GaIn$_2$P$_3$ (space group Imm2), ε_[100] = +1.5%, uniaxial by PBE+SOC → effective mass of electrons 0.08 m_e
Nb$_2$KRbO$_6$ (space group P4/mmm), under uniaxial strain of +1.6% in the [001] direction, other dimensions fixed by DFT-PBEsol (remark: doubtful) → directional harmonic mean hole mass ⟨1/m$_h$*⟩⁻¹ 1.489 m_e